DFT results

Calculations on substitutional Sr on the In site (Sr(In)) in hexagonal InN with r²SCAN yield a Bader charge of the Sr atom in charge state 0 of 1.47 e and a Bader charge of the Sr atom in charge state -1 of 1.45 e.
With rev-vdW-DF2//r2SCAN+rVV10, we obtain for fluorinated anatase TiO₂(001) carrying 4.7 atop F per square nanometre, after uptake of 1.6 HF per square nanometre (surface unit cell of 1.28 nm²) (remark: a rebuilt layer, which a real surface needn't reach) a ΔV_vac relative to the unmodified surface, referenced to the bulk-like potential in the slab interior of -0.52 eV.
With rev-vdW-DF2, we obtain for the O penetration TS at ZrSi₂(021) (Si-terminated) (axes c < a < b, the most weakly bound atom of an adsorbed layer of 9.8 O atoms/nm² (6 per cell), with the others left on the surface, between its most stable site on the surface and that up to 2.58 Å deep) (remark: magnetic, but relaxed without spin) an O vibrational frequency (lower of two transverse modes, frozen lattice) of 198 cm^-1 and a larger of the two oxygen normal-mode frequencies transverse to the reaction path with the host immobilized of 683 cm^-1.
With ωB97M-V/C-PCM//B3LYP-D4, we obtain for the aqueous cleavage of the Zr-O bond of Zr(OH)3-OZr(OH)3 (a cluster model of ZrO2) by HF2⁻ (2 further explicit waters, etchant at 1 mol/L, an alternative to the lowest path found, a path on which the metal first binds the new group) (remark: this method missed its lab check; the metal has fewer neighbors than in many solids, so may react far more easily than its film; the metal may hold too few waters; ωB97M-V's barriers on metals are below measured ones; forms with a further bridge, which can be much lower, were left out) an overall free-energy barrier ΔG‡ (25 °C, largest climb from the reactants or any earlier minimum) of 76.7 kJ mol⁻¹.
With HSE, we obtain for near-interface N vacancy in Si₃N₄/GaN(11̄00) (layer: amorphous Si₃N₄, distance from interface 2: 3.5 Å, bonded atoms: 3 Si) (remark: one site in one model; a metastable level; the defect moves or rebonds away from this site; this method missed its lab check; includes rebonding) a vertical CTL from q = 0 to q = -1 with respect to the GaN VBM of 4.00 eV, a relaxation energy after the vertical transition from charge 0 to -1 of 1.21 eV, a vertical CTL from q = -1 to q = 0 with respect to the GaN VBM of 1.02 eV, a relaxation energy after the vertical transition from charge -1 to 0 of 1.77 eV and a ΔQ (0/-1) of 7.6 amu^½ Å.
With HSE06 ΔSCF on r2SCAN geometries, we obtain for the O–Ti complex (Oᵢ–Ti(In)) in bixbyite In₂O₃ (charge -1, on the In site with 6 O at 2.13 to 2.23 Å, atom: In with 7 O at 2.14 to 2.32 Å, 2.2 Å from the defect) (remark: such values missed their lab check, which had only other elements) an indium 3d core-electron binding energy minus its value at the same site in the defect-free lattice of -0.52 eV and a ΔEB(In 3d) relative to the perfect-crystal In site average of -0.50 eV.
Calculations on a Ga atom (neighbours O at 1.83, 1.84, 1.85 and 1.89 Å; nearest metal Ga at 3.03 Å; 5.36 Å from the defect) at an O vacancy holding one H (charge 0; as H on metal; the missing O was bonded to 1 In and 3 Ga; nearest metals Ga at 1.4 Å, Ga at 2.2 Å, In at 2.3 Å, Ga at 2.7 Å and Ga at 3.3 Å) in amorphous In-Ga oxide (In:Ga = 1:2) with HSE06 on r2SCAN geometries (remark: a learned potential made the glass; it may ionize in a larger cell; this form is never the stable one in HSE06) yield a spin-up minus spin-down s-electron count in the atomic PAW sphere of 0.005 electrons, a spin-up minus spin-down p occupancy of the atom's PAW sphere of 0.004 electrons and a l = 2 spin population in the atom's PAW augmentation sphere of 0.001 electrons.
Calculations on a silicon–carbon divacancy (V(Si)–V(C)) in 4H-SiC (space group P6₃mc, hexagonal) (ground-state configuration in each charge state) with HSE (remark: the spin is unsure; not checked against measurements) yield a P_min (q = 0), lowest principal value of the elastic dipole tensor Pij (P > 0 for expansion) of -5.4 eV, a median of the three elastic dipole tensor eigenvalues for the defect with charge 0 (positive when the crystal tends to expand) of -5.2 eV and a largest eigenvalue of the defect force-dipole tensor at charge 0 (positive when the defect expands the lattice) of 4.6 eV.
Calculations on the aqueous cleavage of the Si-Si bond of Si(OH)3-Si(SiH3)(GeH3)2 (a cluster model of SiGe) by HF (3 further explicit waters, etchant at 1 mol/L, associative path) with ωB97M-V/C-PCM//B3LYP-D4 (remark: this method missed its lab check; in ωB97M-V/SMD it lies below a neighboring minimum, so is no barrier from that side) yield a free energy of the H-transfer transition state TS3 relative to the isolated reactants at 25 °C of 40.5 kJ mol⁻¹.
Calculations on the B–As complex (B(Ga)–As(N)) in wurtzite GaN (space group P6₃mc, hexagonal) (spin state with total moment 0 μB for defect charge +2 and 1 μB for defect charge +1) with DD-r2SCAN yield a trap level Et − Ev (+/2+) of 0.61 eV and a trap depth Ec − Et (+/2+) of 3.08 eV.
With r²SCAN, we obtain for the 16 O atoms (those within 4 Å of the defect) at an O vacancy with one H 2.0 Å away (charge -1; as H on metal; the missing O was bonded to 3 In and 1 Ga; the metals nearest to the vacant site are Ga at 1.8 Å, In at 1.8 Å, In at 2.2 Å, In at 2.4 Å and Ga at 3.8 Å) in amorphous multicomponent oxide with In, Ga and Zn cations in a mole ratio of 3:2:1 (remark: not checked against measurements; a learned potential made the glass; it may ionize in a larger cell; metals trap two of the electrons, and in HSE06 such forms are almost never as stable as charge +1; without the cell's charged background, about 0.2 eV higher per unit of positive charge) an initial-state contribution to the mean oxygen 1s binding-energy shift from the same atoms in the absence of the defect of -0.09 eV.
Calculations on the band of the C-C stretch of CH bonded to two C (mixed with the bend of CH bonded to two C; the 2nd highest in wavenumber of 3 such; one mode per cell) at the reacting site after the step N-H* + SiPh(OMe)3 → N-SiPh(OMe)2* + MeOH on β-Si3N4(0001) with 6.0 NH2 and 6.0 NH per nm² (1.5 nm² cell) with GGA-PBEsol (remark: such values missed their lab check in r2SCAN+rVV10; the product may have lower forms) yield an ω_harm of 1284 cm^-1.
With r2SCAN with HSE06 band edges, we obtain for C on Al's site in InAl3P4 (space group P-43m) (an ordered alloy) (remark: this method missed its lab check on levels) a zero-phonon line for hole capture in charge state 0 of 1.48 eV, a dFC (hole capture, initial charge state 0) of 0.74 eV, an average vibrational quantum for hole capture by a center of charge 0 of 19 meV, a lower bound on the Huang–Rhys factor S for hole capture in charge state 0 of 39.6, a classical barrier ΔEb for non-radiative hole capture in the 0 charge state of 0.18 eV and a FWHM at 300 K of the luminescence from hole capture by a centre of charge 0 of 0.47 eV.
Calculations on the reaction SiH3CH3* → CH3* + SiH3* on Si-terminated TaSi2(10-12) precovered with 7.9 CH3 per nm² (1.53 nm² surface supercell) with r2SCAN+rVV10//rev-vdW-DF2 (remark: the same calculation in rev-vdW-DF2 missed its lab check on clean surfaces' barriers; the surface itself rearranges; the layer rearranges into a higher form than its reference, and a lower one may exist; the layer has a lower arrangement that the search missed; the barrier may be too high, as the path starts above the reactants' lowest state; counts from the reactant's rearranged layer; the top may be too high, as its layer is in a higher form than the reactant's; further bonds break past the saddle) yield an activation energy of the reverse reaction from the separately adsorbed products of 2.17 eV.
With HISS, we obtain for a single Cl-for-O substitution in an amorphous oxide with cation composition In:Ga:Zn = 1:4:1 (remark: a learned potential made the glass; not checked against measurements; the sites that gave a value needn't be typical; some of the neutral vacancies are shallow in r2SCAN, and may ionise in a larger cell) a standard deviation over sites of the Fermi level, counted upwards from the conduction band minimum, at which the ion takes two electrons and parts into a neutral O vacancy and a distant ion (charge +1) of 0.27 eV.
Calculations on interstitial Si (Siᵢ) in rhombohedral ZnInGaO₄ (space group R3m, rhombohedral) (ordered host, 1×10²⁰ defects per cm³ in charge state +4, excluding free-carrier scattering) with r2SCAN + T-matrix and Boltzmann transport (remark: this method missed its lab check on dopants that give free carriers; the defect's scattering is probably a little low; the real, disordered material conducts heat much less well; rough, as an atom is too loosely held to be harmonic; its structure depends on the supercell's size) yield a mean phonon-defect scattering rate at 0.5 THz (force-constant perturbation only) of 3.5 ns⁻¹, a mean phonon-defect scattering rate at 1 THz (force-constant perturbation only) of 78 ns⁻¹, a mean phonon-defect scattering rate at 1.5 THz (force-constant perturbation only) of 130 ns⁻¹, a mean phonon-defect scattering rate at 2 THz (force-constant perturbation only) of 260 ns⁻¹, a mean phonon-defect scattering rate at 3 THz (force-constant perturbation only) of 130 ns⁻¹ and a mean phonon-defect scattering rate at 4 THz (force-constant perturbation only) of 180 ns⁻¹.
With HSE, we obtain for the polar Pca2₁ phase of Hf₀.₅Zr₀.₅O₂ with 6.25 cat.% Al and F on 3.12% of anion sites (zero external stress, one Hf₁₅Zr₁₅Al₂O₆₂F₂ SQS supercell, one domain, index 1 for the long axis and 3 for the polar axis, pointing along P relative to fluorite) (remark: not checked against measurements) a piezoelectric tensor component e33 of -1.44 C/m², a piezoelectric tensor component e31 of -2.55 C/m², a piezoelectric tensor component e32 of -1.69 C/m², a piezoelectric tensor component e15 of -0.52 C/m² and a piezoelectric tensor component e24 of 0.45 C/m².
Calculations on a molybdenum vacancy near the interface of amorphous SiO₂ on monolayer MoS₂ (3.1 Å into the monolayer MoS2 from interface 1, at a site bonded to 6 S, Fermi level at the VBM of monolayer MoS2, against bcc Mo) with r2SCAN+rVV10 (remark: one site in one model; not checked against measurements) yield a defect formation energy in charge state +1 of 7.64 eV.
With PBEsol ΔSCF on r2SCAN geometries, we obtain for the Li–Al complex (Liᵢ–Al(Ge)) in diamond-cubic Ge (at the measured lattice, charge 0, atom: Al with 4 Ge at 2.41 to 2.49 Å and 1 Li at 2.55 Å, part of the defect) (remark: such values missed their lab check, which had only other elements; one k-point can split like atoms by about 0.3 eV) an Al 2p XPS chemical shift vs. Al on the Ge site (q = -1) of 0.35 eV.
Calculations on Si₂Cl₆* → SiCl₂SiCl₃* + Cl* on Si-terminated C54-TiSi₂(111) with 5.1 I/nm² preadsorbed (1.36 nm² surface supercell) with harmonic transition-state theory on optB88-vdW//rev-vdW-DF2 (remark: the same calculation in rev-vdW-DF2 missed its lab check on clean surfaces' barriers; the layer rearranges into a higher form than its reference, and a lower one may exist; only an estimate, as no saddle converged; may be too fast, as any rise to the separated fragments isn't counted) yield a log10 k_fwd (s⁻¹) at 200 °C of -12.4, a log10 k_fwd (s⁻¹) at 300 °C of -8.1, a log10 k_fwd (s⁻¹) at 400 °C of -5.1 and a log10 of the reactive sticking probability at 300 °C, assuming no blocking by the layer of -19.4.
Calculations on an ordered substitutional alloy with B occupying 1/8 of the Al sites in AlN (space group P6₃mc, hexagonal) (wurtzite, charge-neutral Al₇BN₈ supercell, space group P3m1, uniaxial tension along [0001], other stress components relaxed) with r²SCAN (remark: the structure may change to another form before the highest stress) yield a volume change at 11.6% tensile strain of 8.3 %, a volume change at 12.8% tensile strain of 9.4 %, a volume change at 13.4% tensile strain of 10.0 %, a volume change at 13.8% tensile strain of 10.3 % and a volume change at 14.1% tensile strain of 10.3 %.
With optB88-vdW//rev-vdW-DF2, we obtain for the elementary step CH₂CHCHCO* → CH₂CCHCO* + H* at the Al/Ru-terminated (110) surface of RuAl (remark: the same calculation in rev-vdW-DF2 missed its lab check) an activation energy from the adsorbed reactant of 0.70 eV and a transition-state energy referenced to the vapor-phase reactant of -1.95 eV.
With r2SCAN+rVV10, we obtain for AlGaTe₃ monolayer, α-In₂Se₃ structure, tellurium-aluminum-tellurium-gallium-tellurium from the bottom (polar form: fourfold metal down, structure: reversed, fourfold metal up, lattice of the polar form) (remark: not checked against measurements; the polar form is unstable) a distance from 6-fold coordinated aluminum to the nearest tellurium atom of 2.73 Å, a largest Al–Te interatomic distance for Al with 6 neighbours of 2.89 Å, a distance from 4-fold coordinated gallium to the nearest tellurium atom of 2.55 Å and a largest Ga–Te interatomic distance for Ga with 4 neighbours of 2.67 Å.
With HSE, we obtain for La on Hf's site next to N on O's site in HfZrO4 (space group Pc) (polar orthorhombic phase, Hf and Zr in alternate (001) planes, charge +1, spin 1/2, on the O site with 2 Hf and 2 Zr at a mean 2.19 Å, about C1 symmetry, nucleus: O with 2 Hf at 2.03 to 2.21 Å and 1 Zr at 2.13 Å, 2.64 Å from the atom with the most spin) (remark: this charge is never the stable one) a ¹⁷O HFC principal value Aii (lowest in magnitude) of -1.38 MHz, a ¹⁷O A-tensor eigenvalue of intermediate magnitude of -1.60 MHz, a largest-magnitude principal value of the ¹⁷O hyperfine tensor of -15.1 MHz and an A_iso^core(¹⁷O) of 3.53 MHz.
Calculations on substitutional Si on the Ga site (Si(Ga)) in GaSb-I (q = +1) with r2SCAN + T-matrix (remark: not checked against measurements; the defect's scattering is probably a little low; a charged defect's resonance can depend on the cell's size) yield a lowest resonance frequency in phonon scattering from the phase shifts, including broad resonances of 2.6 THz.
Calculations on Ba-doped tetragonal (P42/nmc) HfO₂ with Ba on 6.25% of cation sites and compensating vacancies on 3.12% of O sites (in-plane lattice fixed to the polar phase's (111) plane at 0% biaxial strain, most stable orientation of this phase, one Hf₃₀Ba₂O₆₂ special quasirandom structure) with HSE06 on r2SCAN+rVV10 geometries (remark: not checked against measurements; the tetragonal cell is distorted, and is tetragonal only on average) yield a highest occupied energy level vs. that of the ferroelectric Pca2_1 film, aligned on the anions of -0.13 eV and a conduction-band-minimum shift from the polar Pca21 film's value, anion-aligned of 0.31 eV.
Calculations on aluminum-doped InP (F-43m) with a dopant concentration of 6.1×10²⁰ atoms/cm³ (3.12% of the indium replaced) (periodic doping, neutral charge state, lattice vectors held at pristine r2SCAN+rVV10 values, SOC off) with LAK on r2SCAN geometries (remark: not checked against measurements) yield a doped-to-undoped conduction band velocity ratio at the filling level for one electron per dopant, corrected for supercell band folding of 0.99, a Bloch character of the unfolded conduction band at the filling level for one electron per dopant atom of 99 %, a contribution of aluminum orbitals to the conduction band at the hypothetical Fermi surface for one electron per dopant of 1.0 % and a replaced-atom character of the undoped conduction band at the energy corresponding to a filling of one electron per dopant of 1.9 %.
With harmonic transition-state theory on r2SCAN+rVV10//rev-vdW-DF2, we obtain for the reaction SiH4* → SiH3* + H* on Si-terminated tetragonal WSi2(112) precovered with 16.9 F per nm² (1.24 nm² cell) (remark: the same calculation in rev-vdW-DF2 missed its lab check on clean surfaces' barriers; the surface itself rearranges; the layer has a lower arrangement that the search missed; the layer rearranges into a higher form than its reference, and a lower one may exist; may include a further rebuilding of the surface) a log10 k_fwd (s⁻¹) at 200 °C of -7.6, a log10 k_fwd (s⁻¹) at 300 °C of -4.4 and a log10 k_fwd (s⁻¹) at 400 °C of -2.2.
With r2SCAN-D4//ωB97X-D3(BJ), we obtain for an intermediate of the gas-phase reaction Hf(N(CH3)2)3Cp + cyclo[NHSiH2NHSiH2] → Hf(NHSiH2NHSiH2N(CH3)2)(N(CH3)2)2Cp (singlet, with both the old and the new bonds, off the path; second reactant: a molecular model of a silazane ring of two Si; surface modeled: silicon nitride) (remark: not checked against measurements; a structure keeps a stray imaginary mode) a H − H(separated reactants) at 298 K of -50.4 kJ mol⁻¹.
With ωB97M-V//ωB97X-D3(BJ), we obtain for the gas-phase dissociation RuH(iPr-amd)(CO)2 → RuH(CO)2 + iPr-amd (iPr-amd: N,N'-diisopropylacetamidinato) (remark: not checked against measurements) a 0 K bond dissociation energy of 4.14 eV.
With GGA-PBEsol, we obtain for the band of the bend of OH bonded to two Ir (the higher in wavenumber of 2 such; one mode per cell) at the reacting site after the step Ru(EtCp)2 → C14H17Ru* + H* (Ru(EtCp)2 dissociates at a C-H bond of an ethyl's CH3) on iridium(111) carrying a quarter monolayer of oxygen in fcc hollows, (2×2) (1.0 nm² supercell) (remark: not checked against measurements; the product may have lower forms) an infrared intensity I⊥ (per cell, field perpendicular to the surface plane) of 1.0 km/mol.
Calculations on an As dangling bond (backed by two Ga) with added SH near the interface of Al2O3 on As-terminated GaAs(001) (top interface Al₂O₃/GaAs(001) with As termination, no. 1, 0.7 Å on the GaAs side) with HISS (remark: one site in one model; the site was built around H, so may be tight; a lower structure may be missing; the passivant doesn't stay bonded at the defect; the defect moves or rebonds away from this site; not checked against measurements) yield an Eb (positive if bound) relative to an isolated SH radical at fixed charge 0 of 2.57 eV, a SH dissociation energy to the free SH radical, Fermi level at the valence-band edge of GaAs of 1.37 eV, an energy to remove the bound SH as a free radical, with EF at mid-gap of GaAs of 2.18 eV and a binding energy (positive if bound) relative to a free SH radical, Fermi level at the CBM of GaAs of 1.81 eV.